{"formula": "La/Ta co-substituted Pca2₁ HfO2 (La on 6.25% of cation sites, Ta on 6.25% of cation sites)", "case": "(001) film at +2% biaxial strain, one quasi-random Hf28La2Ta2O64 cell", "xc": "r²SCAN+rVV10", "remark": "not checked against measurements", "⟨ε^S⟩, static relative permittivity": 25.9, "through-thickness static dielectric constant at fixed strain": 26.0, "⟨ε∞⟩": 4.77, "static relative permittivity εr along the long axis a at constant strain": 21.4, "ε22^S (static)": 30.4, "static dielectric constant along the polar c axis at fixed strain": 26.0}
{"formula": "tetragonal (P42/nmc) ZrO2 with La on 6.25% of the cation sites and Ta on 6.25% of the cation sites", "case": "stress-free, one quasi-random Zr28La2Ta2O64 cell", "xc": "DFT (PBEsol)", "remark": "the same calculation in r2SCAN+rVV10 missed its lab check", "⟨ε^S⟩, static relative permittivity": 49.8, "smallest principal component of the clamped static dielectric tensor": 23.4, "intermediate principal static dielectric constant at constant strain": 57.0, "maximum principal value of the clamped static dielectric tensor (constant strain)": 68.8}
{"formula": "polar Pca2₁ ZrO2 containing Ca on 3.12% of cation sites together with compensating O-site vacancies on 1.56% of O sites", "case": "(001) film at -2% biaxial strain, one quasi-random Zr31CaO63 cell", "xc": "DFT (PBEsol)", "remark": "not checked against measurements", "⟨ε^S⟩, static relative permittivity": 24.8, "through-thickness static dielectric constant at fixed strain": 27.9, "⟨ε∞⟩": 5.45, "static relative permittivity εr along the long axis a at constant strain": 21.1, "ε22^S (static)": 25.5, "static dielectric constant along the polar c axis at fixed strain": 27.9}
{"formula": "ZrO2 in the tetragonal P42/nmc structure with La replacing 6.25% of the cations, charge-balanced by vacancies on 1.56% of the O sites", "case": "clamped to the polar phase's (111) plane at +2% biaxial strain, in its own lowest orientation, one quasi-random Zr30La2O63 cell", "xc": "DFT (PBEsol)", "remark": "the same calculation in r2SCAN+rVV10 missed its lab check; the tetragonal cell is distorted, and is tetragonal only on average", "⟨ε^S⟩, static relative permittivity": 39.5, "static κ normal to the film at fixed strain, fourfold axis about 55° off the film normal": 29.9, "smallest principal component of the clamped static dielectric tensor": 22.4, "intermediate principal static dielectric constant at constant strain": 34.5, "maximum principal value of the clamped static dielectric tensor (constant strain)": 61.5}
{"formula": "anatase TiO2 with 2 Al for Ti and 1 O vacancy in 8 formula units", "case": "lowest arrangement found, stress-free, space group P-1, the ideal anatase cell's axes a ≤ b, single domain at 0 K and fixed strain", "xc": "DFT-LDA", "remark": "the same calculation in r2SCAN+rVV10 missed its lab check; the anatase cell is partly reconstructed; a lower form of the anatase cell exists; its symmetry isn't settled", "average static dielectric constant": 18.7, "static dielectric tensor component εaa": 16.8, "static permittivity in the b direction": 20.7, "static dielectric constant along c": 18.5}
{"formula": "polar orthorhombic (Pca21) ZrO2 with Tb on 6.25% of the cation sites and compensating vacancies on 1.56% of the O sites", "case": "stress-free, one quasi-random Zr30Tb2O63 cell", "xc": "HSE06 hybrid DFT", "⟨ε^S⟩, static relative permittivity": 25.9, "static relative permittivity εr along the long axis a at constant strain": 20.9, "ε22^S (static)": 26.6, "static dielectric constant along the polar c axis at fixed strain": 30.1}
{"formula": "polar Pca2₁ ZrO2 containing Sr on 3.12% of cation sites together with compensating O-site vacancies on 1.56% of O sites", "case": "(111) film at -1% biaxial strain, one quasi-random Zr31SrO63 cell", "xc": "r2SCAN meta-GGA", "remark": "not checked against measurements", "⟨ε^S⟩, static relative permittivity": 25.3, "through-thickness static dielectric constant at fixed strain": 26.5, "⟨ε∞⟩": 4.97, "static relative permittivity εr along the long axis a at constant strain": 21.6, "ε22^S (static)": 26.3, "static dielectric constant along the polar c axis at fixed strain": 27.9}
{"formula": "Ge-doped tetragonal ZrO2 (P42/nmc) with 18.8% of the cation sites substituted", "case": "stress-free, one quasi-random Zr26Ge6O64 cell", "xc": "DFT-LDA", "remark": "the same calculation in r2SCAN+rVV10 missed its lab check", "⟨ε^S⟩, static relative permittivity": 31.7, "smallest principal component of the clamped static dielectric tensor": 19.9, "intermediate principal static dielectric constant at constant strain": 35.3, "maximum principal value of the clamped static dielectric tensor (constant strain)": 39.8}
{"formula": "perovskite BaZrO3", "case": "(111) film at +2% biaxial strain, space group R-3c, pseudocubic axes a ≤ b ≤ c, single domain at 0 K and fixed strain", "xc": "DFT (PBEsol)", "remark": "not checked against measurements", "average static dielectric constant": 71.7, "static out-of-plane permittivity": 62.4, "static dielectric tensor component εaa": 71.7, "static permittivity in the b direction": 71.7, "static dielectric constant along c": 71.8}
{"formula": "polar Pca2₁ ZrO2 containing Sm on 6.25% of cation sites together with compensating O-site vacancies on 1.56% of O sites", "case": "stress-free, one quasi-random Zr30Sm2O63 cell", "xc": "r2SCAN meta-GGA", "⟨ε^S⟩, static relative permittivity": 26.5, "static relative permittivity εr along the long axis a at constant strain": 22.0, "ε22^S (static)": 27.9, "static dielectric constant along the polar c axis at fixed strain": 29.5}
{"formula": "monoclinic (P21/c) ZrO2 with La on 12.5% of the cation sites and F on 6.25% of the anion sites", "case": "stress-free, one quasi-random Zr28La4O60F4 cell", "xc": "HSE06 hybrid DFT", "⟨ε^S⟩, static relative permittivity": 20.5, "smallest principal component of the clamped static dielectric tensor": 18.5, "intermediate principal static dielectric constant at constant strain": 20.2, "maximum principal value of the clamped static dielectric tensor (constant strain)": 22.7}
{"formula": "Y,Ce-codoped polar orthorhombic (Pca2_1) ZrO2 with Y on 6.25% and Ce on 3.12% of the cation sites and compensating vacancies on 1.56% of the O sites", "case": "stress-free, one quasi-random Zr29Y2CeO63 cell", "xc": "r²SCAN+rVV10", "⟨ε^S⟩, static relative permittivity": 26.0, "static relative permittivity εr along the long axis a at constant strain": 21.8, "ε22^S (static)": 26.9, "static dielectric constant along the polar c axis at fixed strain": 29.3}
{"formula": "HfO2 in the tetragonal P42/nmc structure with Sm replacing 6.25% of the cations, charge-balanced by vacancies on 1.56% of the O sites", "case": "stress-free, one quasi-random Hf30Sm2O63 cell", "xc": "HSE06 hybrid DFT", "remark": "the same calculation in r2SCAN+rVV10 missed its lab check; the tetragonal cell is distorted, and is tetragonal only on average", "⟨ε^S⟩, static relative permittivity": 33.8, "smallest principal component of the clamped static dielectric tensor": 23.5, "intermediate principal static dielectric constant at constant strain": 36.3, "maximum principal value of the clamped static dielectric tensor (constant strain)": 41.6}
{"formula": "Y,Gd-codoped polar orthorhombic (Pca2_1) ZrO2 with Y on 6.25% and Gd on 6.25% of the cation sites and compensating vacancies on 3.12% of the O sites", "case": "stress-free, one quasi-random Zr28Y2Gd2O62 cell", "xc": "HSE06 hybrid DFT", "remark": "a more distorted form of the stress-free polar phase is lower", "⟨ε^S⟩, static relative permittivity": 25.4, "static relative permittivity εr along the long axis a at constant strain": 20.5, "ε22^S (static)": 25.6, "static dielectric constant along the polar c axis at fixed strain": 30.3}
{"formula": "monoclinic Hf0.5Zr0.5O2, space group P21/c, doped with strontium (3.12% of cation sites) and containing 1.56% compensating oxygen vacancies", "case": "clamped to the polar phase's (001) plane at -3% biaxial strain, in its own lowest orientation, one quasi-random Zr16Hf15SrO63 cell", "xc": "DFT (PBEsol)", "remark": "not checked against measurements", "⟨ε^S⟩, static relative permittivity": 18.5, "static permittivity normal to the film at fixed strain, with its long axis along the film's normal and its twofold axis in the film's plane": 16.0, "⟨ε∞⟩": 5.14, "smallest principal component of the clamped static dielectric tensor": 15.7, "intermediate principal static dielectric constant at constant strain": 19.4, "maximum principal value of the clamped static dielectric tensor (constant strain)": 20.3}
{"formula": "periodically repeated stack of (100)-oriented TiO2 and SnO2 layers on a common anatase lattice", "case": "1 and 1 cation planes in turn, stress-free, space group Pmma, the ideal anatase cell's axes, single domain at 0 K and fixed strain", "xc": "DFT-LDA", "remark": "the same calculation in r2SCAN+rVV10 missed its lab check", "average static dielectric constant": 40.6, "cross-plane static dielectric constant κ": 50.3, "static dielectric tensor component εaa": 50.3, "static permittivity in the b direction": 58.0, "static dielectric constant along c": 13.5}
{"formula": "Ba3Hf2O7 in the Ruddlesden-Popper structure", "case": "(001) film at 0% biaxial strain, space group I4/mmm, the ideal Ruddlesden-Popper cell's axes a ≤ b, single domain at 0 K and fixed strain", "xc": "r²SCAN+rVV10 with PBEsol's Born charges and ε∞", "remark": "not checked against measurements", "average static dielectric constant": 28.0, "static out-of-plane permittivity": 20.8, "static dielectric tensor component εaa": 31.6, "static permittivity in the b direction": 31.6, "static dielectric constant along c": 20.8}
{"formula": "monoclinic (P21/c) ZrO2 with Ti on 12.5% of the cation sites", "case": "clamped to the polar phase's (111) plane at +2% biaxial strain, in its own lowest orientation, one quasi-random Zr28Ti4O64 cell", "xc": "r²SCAN+rVV10", "remark": "not checked against measurements", "⟨ε^S⟩, static relative permittivity": 24.7, "static permittivity normal to the film at fixed strain, with its long axis at about 55° to the film's normal, its twofold axis at about 55° to the film's normal and the normal within its obtuse angle": 26.4, "⟨ε∞⟩": 5.28, "smallest principal component of the clamped static dielectric tensor": 19.2, "intermediate principal static dielectric constant at constant strain": 27.1, "maximum principal value of the clamped static dielectric tensor (constant strain)": 27.7}
{"formula": "perovskite SrTiO3 with 1 Ba for Sr in 4 formula units", "case": "(001) film clamped to the lattice of LaNiO3, space group Cmm2, pseudocubic axes a ≤ b, single domain at 0 K and fixed strain", "xc": "DFT (PBEsol)", "remark": "the same calculation in r2SCAN+rVV10 missed its lab check; for one orientation of the dopants; the cell is polar, so this may be a frozen ferroelectric's response; omits the quantum motion that keeps real SrTiO3 non-polar", "average static dielectric constant": 64.5, "static out-of-plane permittivity": 34.7, "static dielectric tensor component εaa": 70.0, "static permittivity in the b direction": 88.8, "static dielectric constant along c": 34.7}
{"formula": "polar Pca2₁ HfO2 containing Sr on 3.12% of cation sites together with compensating O-site vacancies on 1.56% of O sites", "case": "(111) film at 0% biaxial strain, one quasi-random Hf31SrO63 cell", "xc": "DFT (PBEsol)", "remark": "not checked against measurements", "⟨ε^S⟩, static relative permittivity": 22.4, "through-thickness static dielectric constant at fixed strain": 22.7, "⟨ε∞⟩": 5.08, "static relative permittivity εr along the long axis a at constant strain": 20.2, "ε22^S (static)": 24.1, "static dielectric constant along the polar c axis at fixed strain": 22.9}
{"formula": "rutile TiO2 with 4 In for Ti and 4 Sb for Ti in 8 formula units", "case": "lowest arrangement found, stress-free, space group P-421m, the ideal rutile cell's axes a ≤ b, single domain at 0 K and fixed strain", "xc": "DFT-LDA", "remark": "the same calculation in r2SCAN+rVV10 missed its lab check; the gap is narrow, which makes responses unsure; undoped rutile TiO2 comes out much too soft", "average static dielectric constant": 12.9, "static dielectric tensor component εaa": 14.3, "static permittivity in the b direction": 14.3, "static dielectric constant along c": 10.0}
{"formula": "Sn-doped t-ZrO2 (P42/nmc) with 6.25% cation substitution and 3.12% of O sites vacant, the vacancies left uncompensated", "case": "stress-free, one quasi-random Zr30Sn2O62 cell", "xc": "HSE06 hybrid DFT", "remark": "the same calculation in r2SCAN+rVV10 missed its lab check", "⟨ε^S⟩, static relative permittivity": 41.8, "smallest principal component of the clamped static dielectric tensor": 19.6, "intermediate principal static dielectric constant at constant strain": 52.2, "maximum principal value of the clamped static dielectric tensor (constant strain)": 53.6}
{"formula": "monoclinic ZrO2, space group P21/c, doped with scandium (6.25% of cation sites) and containing 1.56% compensating oxygen vacancies", "case": "clamped to the polar phase's (111) plane at 0% biaxial strain, in its own lowest orientation, one quasi-random Zr30Sc2O63 cell", "xc": "r²SCAN+rVV10", "remark": "not checked against measurements; the monoclinic phase is strongly distorted", "⟨ε^S⟩, static relative permittivity": 28.9, "εzz(0) at fixed strain, z along the film normal, long axis ≈55° and twofold axis ≈55° from z, z within its acute angle": 24.3, "⟨ε∞⟩": 4.84, "smallest principal component of the clamped static dielectric tensor": 17.6, "intermediate principal static dielectric constant at constant strain": 25.5, "maximum principal value of the clamped static dielectric tensor (constant strain)": 43.6}
{"formula": "Al/W co-substituted Pca2₁ Hf0.5Zr0.5O2 (Al on 6.25% of cation sites, W on 3.12% of cation sites)", "case": "stress-free, one quasi-random Zr15Hf14Al2WO64 cell", "xc": "HSE06 hybrid DFT", "⟨ε^S⟩, static relative permittivity": 25.7, "static relative permittivity εr along the long axis a at constant strain": 19.6, "ε22^S (static)": 28.2, "static dielectric constant along the polar c axis at fixed strain": 29.2}
{"formula": "Hf0.5Zr0.5O2 in the tetragonal P42/nmc structure with Y replacing 6.25% of the cations, charge-balanced by vacancies on 1.56% of the O sites", "case": "clamped to the polar phase's (111) plane at +2% biaxial strain, in its own lowest orientation, one quasi-random Hf15Zr15Y2O63 cell", "xc": "DFT-LDA", "remark": "the same calculation in r2SCAN+rVV10 missed its lab check; the tetragonal cell is distorted, and is tetragonal only on average", "⟨ε^S⟩, static relative permittivity": 33.8, "static κ normal to the film at fixed strain, fourfold axis about 55° off the film normal": 24.6, "smallest principal component of the clamped static dielectric tensor": 21.5, "intermediate principal static dielectric constant at constant strain": 28.4, "maximum principal value of the clamped static dielectric tensor (constant strain)": 51.5}
{"formula": "polar Pca2₁ Hf0.5Zr0.5O2 containing Dy on 18.8% of cation sites together with compensating O-site vacancies on 4.69% of O sites", "case": "stress-free, one quasi-random Hf13Zr13Dy6O61 cell", "xc": "HSE06 hybrid DFT", "remark": "the polar phase is strongly distorted; a more distorted form of the stress-free polar phase is lower", "⟨ε^S⟩, static relative permittivity": 24.3, "static relative permittivity εr along the long axis a at constant strain": 21.0, "ε22^S (static)": 23.6, "static dielectric constant along the polar c axis at fixed strain": 28.3}
{"formula": "tetragonal (P42/nmc) Hf0.5Zr0.5O2 with La on 12.5% of the cation sites and Nb on 12.5% of the cation sites", "case": "stress-free, one quasi-random Hf12Zr12La4Nb4O64 cell", "xc": "r2SCAN meta-GGA", "remark": "the same calculation in r2SCAN+rVV10 missed its lab check; the tetragonal cell is distorted, and is tetragonal only on average", "⟨ε^S⟩, static relative permittivity": 49.8, "smallest principal component of the clamped static dielectric tensor": 23.7, "intermediate principal static dielectric constant at constant strain": 42.5, "maximum principal value of the clamped static dielectric tensor (constant strain)": 83.3}
{"formula": "Hf0.5Zr0.5O2 in the tetragonal P42/nmc structure with Sc replacing 6.25% of the cations, charge-balanced by vacancies on 1.56% of the O sites", "case": "clamped to the polar phase's (001) plane at -3% biaxial strain, in its own lowest orientation, one quasi-random Hf15Zr15Sc2O63 cell", "xc": "DFT-LDA", "remark": "the same calculation in r2SCAN+rVV10 missed its lab check", "⟨ε^S⟩, static relative permittivity": 34.8, "static relative permittivity perpendicular to the film (constant strain, fourfold axis normal to the film)": 19.9, "smallest principal component of the clamped static dielectric tensor": 19.9, "intermediate principal static dielectric constant at constant strain": 38.6, "maximum principal value of the clamped static dielectric tensor (constant strain)": 45.9}
{"formula": "monoclinic HfO2, space group P21/c, doped with erbium (6.25% of cation sites) and containing 1.56% compensating oxygen vacancies", "case": "clamped to the polar phase's (111) plane at +2% biaxial strain, in its own lowest orientation, one quasi-random Hf30Er2O63 cell", "xc": "DFT (PBEsol)", "remark": "not checked against measurements", "⟨ε^S⟩, static relative permittivity": 18.8, "static permittivity normal to the film at fixed strain, with its long axis at about 55° to the film's normal, its twofold axis at about 55° to the film's normal and the normal within its obtuse angle": 19.4, "⟨ε∞⟩": 5.03, "smallest principal component of the clamped static dielectric tensor": 15.8, "intermediate principal static dielectric constant at constant strain": 20.1, "maximum principal value of the clamped static dielectric tensor (constant strain)": 20.6}
{"formula": "polar orthorhombic (Pca21) ZrO2 with Ba on 6.25% of the cation sites and compensating vacancies on 3.12% of the O sites", "case": "(111) film at 0% biaxial strain, one quasi-random Zr30Ba2O62 cell", "xc": "DFT-LDA", "remark": "not checked against measurements", "⟨ε^S⟩, static relative permittivity": 25.3, "through-thickness static dielectric constant at fixed strain": 26.3, "⟨ε∞⟩": 5.43, "static relative permittivity εr along the long axis a at constant strain": 22.2, "ε22^S (static)": 25.5, "static dielectric constant along the polar c axis at fixed strain": 28.1}
{"formula": "perovskite modification of BaTiO3", "case": "(111) film at 0% biaxial strain, space group Cm, pseudocubic axes a ≤ b ≤ c, single domain at 0 K and fixed strain", "xc": "r²SCAN+rVV10 with PBEsol's Born charges and ε∞", "remark": "this method missed its lab check; functionals give different space groups; the cell is polar, so this may be a frozen ferroelectric's response", "average static dielectric constant": 50.5, "static out-of-plane permittivity": 58.7, "static dielectric tensor component εaa": 59.6, "static permittivity in the b direction": 45.9, "static dielectric constant along c": 46.2}
{"formula": "monoclinic (P21/c) ZrO2 with Ca on 6.25% of the cation sites and W on 6.25% of the cation sites", "case": "stress-free, one quasi-random Zr28Ca2W2O64 cell", "xc": "DFT (PBEsol)", "⟨ε^S⟩, static relative permittivity": 21.9, "smallest principal component of the clamped static dielectric tensor": 17.7, "intermediate principal static dielectric constant at constant strain": 23.1, "maximum principal value of the clamped static dielectric tensor (constant strain)": 24.8}